Task: estimate the MACE-MPA-0 (machine-learned potential) result for Ti3TaIn2 [P4/mmm] (at 2.5 GPa) (remark: without LO-TO splitting).
Answer: maximum zone-center phonon frequency (no LO-TO splitting) 229 cm-1

Task: estimate the r2SCAN result for TiRuNiAl [F-43m] (remark: without LO-TO splitting).
Answer: maximum zone-center phonon frequency (no LO-TO splitting) 328 cm-1

Q: What does MACE-MPA-0 (machine-learned potential) give for D022 VPt3 [I4/mmm] (+3% biaxial strain in the (100) plane) (remark: without LO-TO splitting)?
A: The maximum zone-center phonon frequency (no LO-TO splitting) is 163 cm-1.

Task: estimate the LDA result for InAl$_5$N$_4$As$_2$ [R3] (remark: without LO-TO splitting).
Answer: maximum zone-center phonon frequency (no LO-TO splitting) 811 cm-1